Calculated properties

bilayer of SnSSe (S-Sn-Se from the bottom) on SnSSe (Se-Sn-S from the bottom) sliding from AcB CaB to AcB AbC stacking, stacking written from the bottom layer up, anion sites capitalized by r2SCAN+rVV10 (remark: not checked against measurements) => cell parameter a (kept at the isolated-layer value) 3.736 Å, magnitude of the electrostatic potential drop across a lone SnSSe layer on this lattice 0.301 V, change in the electrostatic potential offset (upper vacuum plateau minus lower) 37.2 mV, 2D ferroelectric polarization (half the magnitude of the out-of-plane dipole change per area on switching) 0.165 pC/m, interlayer adhesion energy 15.57 meV/Å², barrier height along the sliding path 19.09 meV per unit cell
2L AlTe with parallel GaSe-type layers, sliding AbbA BccB → AbbA CaaC, stacking written from the bottom layer up, anion sites capitalized by DFT-LDA (remark: not checked against measurements) => cell parameter a (kept at the isolated-layer value) 4.025 Å, change in the electrostatic potential offset (upper vacuum plateau minus lower) 57.7 mV, 2D ferroelectric polarization (half the magnitude of the out-of-plane dipole change per area on switching) 0.255 pC/m, barrier height along the sliding path 18.89 meV per unit cell, barrier height per unit area along the sliding path 1.346 meV/Å², maximum interfacial shear stress between the sliding layers 296 MPa